Calculated properties

r2SCAN run on initially bare Cu(111), then modified (added H: 6.1 per nm²), recoil ejection of Cu from the surface, kick along the outward normal to the Cu atom, which has 9 Cu-Cu and 2 Cu-H bonds to the surface and lies 0.94 Å below the highest atom, 0.66 nm² cell at 0 K finished: mean length of its Cu-Cu bonds to the surface (before the kick) = 2.55 Å, mean length of its Cu-H bonds to the surface (before the kick) = 1.73 Å, Bader charge of the kicked Cu (before the kick) = 0.17 e, mean Bader charge of the Cu bonded to it (before the kick) = 0.05 e, mean Bader charge of the H bonded to it (before the kick) = -0.27 e